- isolated system of one neutral krypton atom and one neutral xenon atom, lowest state found, referenced to the free atoms: scalar-relativistic ωB97M-V (remark: the same calculation in r2SCAN missed its lab check on noble gases' repulsion below 80 eV) two-body interaction energy at 0.3 Å separation 11288.1 eV, two-body interaction energy at 0.35 Å separation 7720.5 eV, two-body interaction energy at 0.4 Å separation 5327.9 eV, two-body interaction energy at 0.45 Å separation 3785.6 eV, two-body interaction energy at 0.5 Å separation 2789.2 eV, two-body interaction energy at 0.6 Å separation 1627.6 eV
- isolated system of one neutral molybdenum atom and one neutral iridium atom, lowest state found, referenced to the free atoms: scalar-relativistic MP2 (remark: not checked against measurements; lacks spin-orbit coupling, which matters here) two-body interaction energy at 1.1 Å separation 139.0 eV, two-body interaction energy at 1.2 Å separation 82.23 eV, two-body interaction energy at 1.3 Å separation 46.91 eV, two-body interaction energy at 1.4 Å separation 24.98 eV
- isolated system of one neutral germanium atom and one neutral silver atom, lowest state found, referenced to the free atoms: scalar-relativistic r2SCAN (remark: not checked against measurements) two-body interaction energy at 0.7 Å separation 696.2 eV, two-body interaction energy at 0.8 Å separation 428.7 eV, two-body interaction energy at 0.9 Å separation 270.1 eV, two-body interaction energy at 1 Å separation 169.2 eV, two-body interaction energy at 1.1 Å separation 104.3 eV, two-body interaction energy at 1.2 Å separation 64.43 eV
- isolated system of one neutral sodium atom and one neutral hafnium atom, lowest state found, referenced to the free atoms: scalar-relativistic LDA (remark: not checked against measurements) two-body interaction energy at 0.25 Å separation 7554.8 eV, two-body interaction energy at 0.3 Å separation 4835.9 eV, two-body interaction energy at 0.35 Å separation 3199.8 eV, two-body interaction energy at 0.4 Å separation 2205.6 eV, two-body interaction energy at 0.45 Å separation 1570.7 eV, two-body interaction energy at 0.5 Å separation 1141.3 eV